Simulation summary

Compound	Symmetry	Method	Cell volume per atom [Å³ per atom]
tetragonal CuZn₂AlSe₄	I-42m, No. 121	r2SCAN+rVV10	22